With LDA, we obtain for a neutral Al vacancy in GaAlNP (R3m) (28-atom cell) (remark: doubtful) a net μ_spin per cell of 0.409 μB and a highest spin moment of any atom of 0.112 μB.